Calculated properties

HSE06@PBE run on HfZrGe2O8 (space group I-4), +2% biaxial strain in the (001) plane finished: calculated minimum direct band gap = 5.650 eV